Computed values

C9H18Cl2N6OS (P-1, triclinic) by r2SCAN+rVV10 => effective mass of electrons 3.80 m_0
Sr5Ag2Au (I4/mcm) by DFT-r2SCAN => L* 84, a* value 2, b* 5, CIELAB chroma C* 6
Rb3Ba2UO6 (C2/m, monoclinic) by r2SCAN+U => U 5f orbital occupancy per atom 2.6, uranium 5f band centre (filled states only, valence band top at zero) -1.41 eV, O 2p orbital occupancy per atom 5.0, oxygen 2p band centre (filled states only, valence band top at zero) -2.46 eV
Ce2NpO6 (P-3m1) by r2SCAN+U => mean atoms-in-molecules (AIM) charge on Ce 2.42 e, mean atoms-in-molecules (AIM) charge on Np 2.58 e, mean atoms-in-molecules (AIM) charge on O -1.24 e
Na5V3F12 (P-62m) by r2SCAN+U => net spin moment 0.40 μB per atom
Nb2VO6 (P42/mnm) by r2SCAN+U => effective mass of electrons 2.30 m_0
Sr3O2Cl2 (C2/m, monoclinic) by DFT-HSE06 => calculated smallest direct gap 4.35 eV, calculated band gap with SOC 4.30 eV
Sc3GaB4 (Pmmm, orthorhombic) by DFT-r2SCAN => ε2 at 3 eV excluding the intraband (Drude) term 12, ε2 at 5 eV excluding the intraband (Drude) term 9.5
Ba(AsF6)(BF4) (Pnma, orthorhombic) by DFT-r2SCAN => mass density 3.44 g/cm^3
C16H15BrN2S2 (P-1, triclinic) by r2SCAN+rVV10 => C 2p orbital occupancy per atom 2.8, carbon 2p band centre (filled states only, valence band top at zero) -5.52 eV, H 1s orbital occupancy per atom 0.7, hydrogen 1s band centre (filled states only, valence band top at zero) -5.95 eV, N 2p orbital occupancy per atom 3.3, nitrogen 2p band centre (filled states only, valence band top at zero) -5.38 eV
MnC2O4·3H2O (Pcca) by r2SCAN+U+rVV10 => Mn 3d orbital occupancy per atom 5.2, manganese 3d band centre (filled states only, valence band top at zero) -1.81 eV, H 1s orbital occupancy per atom 0.4, hydrogen 1s band centre (filled states only, valence band top at zero) -8.06 eV, C 2p orbital occupancy per atom 1.9, carbon 2p band centre (filled states only, valence band top at zero) -7.35 eV
AgCu3Ta4O12 (Im-3, cubic) by DFT-r2SCAN => highest zero-field quadrupole resonance frequency of the O nuclei 0.333 MHz
VNiRhZn (P4mm, tetragonal) by DFT-r2SCAN => magnetization 0.46 T, degree of spin polarisation at the Fermi energy 46 %
La5ZnSi3 (P-62m, hexagonal) by DFT-r2SCAN => magnetization 0.089 T, degree of spin polarisation at the Fermi energy 13 %
La2TeO6 (lanthanum orthotellurate) (P21/c, monoclinic) by r2SCAN with spin–orbit coupling => VB spin splitting 0.00 meV, valence-band spin-splitting coefficient α 0.00 eV Å, spin-orbit-induced spin splitting in the conduction band 0.00 meV, coefficient α of the linear-in-k spin splitting in the conduction band 0.00 eV Å
PdAlF6 (P-1) by DFT-r2SCAN => net spin moment 0.00 μB per atom